Calculated properties

crystal; space group; functional; cohesive energy with spin-orbit coupling [eV/atom]
Ta₆VRu₅; Cmmm; r2SCAN; 7.08
Na₂OsO₅; Cc; r2SCAN; 4.43